First-principles data

With PET-OMat-S (machine-learned potential), we obtain for the point defect Va_N^{×} (next to 3 Si) in ZrSi5N8 (I-4) (relative to the pure elements, supercell of 28 atoms) a defect formation energy of 4.30 eV. Calculations on the point defect Va_Ca^{×} (11-fold site) in Ca3GeO (Imma) (relative to the pure elements, supercell of 30 atoms) with r2SCAN+D3(BJ)-ATM (remark: doubtful: it includes the strain energy of another functional's geometry) yield a defect formation energy of 2.46 eV. With PBE+D3(BJ), we obtain for a neutral Br-on-C antisite in YCBr (C2/m) (24-atom cell, from the pure elements) a defect formation energy of 2.61 eV. Calculations on a neutral Si interstitial in Si3Ge7 (R3m) (40-atom cell, Si-rich) with PBE (remark: doubtful: it includes the strain energy of another functional's geometry) yield a defect formation energy of 3.53 eV. Calculations on the point defect Va_H^{×} in cubic perovskite lithium strontium hydride (relative to the pure elements, supercell of 40 atoms) with PBEsol yield a defect formation energy of 1.34 eV. With PBE, we obtain for the point defect Va_P^{×} (site 1 of 3) in Ga5AlP3As3 (Pm) (relative to the pure elements, supercell of 24 atoms) (remark: doubtful: it includes the strain energy of another functional's geometry) a defect formation energy of 2.73 eV. Calculations on the point defect Te_i^{×} in MoSeTe (P-3m1) (relative to the pure elements, supercell of 24 atoms) with rev-vdW-DF2 yield a defect formation energy of 3.51 eV. Calculations on the point defect Va_N^{×} in CuAu-ordered Ga0.5Al0.5N (relative to the pure elements, supercell of 32 atoms) with PBEsol (remark: doubtful: it includes the strain energy of another functional's geometry) yield a defect formation energy of 4.62 eV. Calculations on the point defect Va_Zr^{×} in zirconium(III) nitride (Cmcm) (+2.25% biaxial (10-10) strain, 32-atom supercell, Zr-rich conditions) with LAK (remark: doubtful: it includes the strain energy of another functional's geometry) yield a defect formation energy of 3.63 eV. Calculations on the point defect Va_Si^{×} in Y3Si2I (P-3m1) (relative to the pure elements, supercell of 24 atoms) with PET-OMat-S (machine-learned potential) yield a defect formation energy of 1.81 eV. With PBE, we obtain for the point defect Va_Se^{×} (site 2 of 3) in NbWSe3Te (P3m1) (relative to the pure elements, supercell of 24 atoms) (remark: doubtful: it includes the strain energy of another functional's geometry) a defect formation energy of 2.29 eV. Calculations on a neutral As-on-Al antisite in GaAl2As3 (C2/m) (30-atom cell, from the pure elements) with PBEsol yield a defect formation energy of 0.70 eV.